First-principles data

tetragonal Ta4 W5 (I4/mmm) / MACE-MPA-0 (machine-learned potential) / bulk modulus B$_{0}$: 312 GPa
orthorhombic Co1 Cu2 Mo2 Rh3 (C222) / SevenNet-l3i5 (machine-learned potential) / bulk modulus B$_{0}$: 203 GPa
orthorhombic Cu1 Mg5 Rh6 (Immm) / PET-MAD-S 1.6 (machine-learned potential) / bulk modulus B$_{0}$: 129 GPa
LaScTi2O6 (R3) / MACE-MPA-0 (machine-learned potential) / bulk modulus B$_{0}$: 146 GPa
monoclinic Co2 Nb1 Si4 Ta3 (C2) / DFT (PBEsol) (remark: doubtful: it relaxed to a cell whose proportions differ from the given one's by over 8%) / bulk modulus B$_{0}$: 234 GPa
tetragonal P2 Sr1 Zn2 (I4/mmm) / SevenNet-0 (machine-learned potential) / bulk modulus B$_{0}$: 51 GPa
orthorhombic Cs2 Li1 Na1 Se1 Te1 (I2$_{1}$2$_{1}$2$_{1}$) / DFT (PBEsol) / bulk modulus B$_{0}$: 18 GPa
cubic Cu4 Pb7 Sn1 (P$\bar{4}$3m) / r2SCAN meta-GGA / bulk modulus B$_{0}$: 57 GPa
cubic Ba1 Ca1 In1 Zn1 (F$\bar{4}$3m) / PET-OMat-S (machine-learned potential) / bulk modulus B$_{0}$: 27 GPa
Sr4TiRuO8 (Cmmm) / SevenNet-l3i5 (machine-learned potential) / bulk modulus B$_{0}$: 125 GPa
orthorhombic Co3 Mo1 W2 (Pmm2) / PET-OMat-S (machine-learned potential) / bulk modulus B$_{0}$: 250 GPa
tetragonal C2 Hf4 N3 Zr1 (I4mm) / PET-OMat-S (machine-learned potential) / bulk modulus B$_{0}$: 233 GPa
Ta4Mn (I4/m) / DFT (PBEsol) / bulk modulus B$_{0}$: 222 GPa
cubic Ge1 Pt1 Sn1 (F$\bar{4}$3m) / DFT (PBEsol) / bulk modulus B$_{0}$: 117 GPa
tetragonal Cu4 Ni1 Pt5 (P4/mmm) / DFT (PBEsol) / bulk modulus B$_{0}$: 231 GPa
rhombohedral Co8 V5 (R$\bar{3}$m) / MEAM (force field) / bulk modulus B$_{0}$: 170 GPa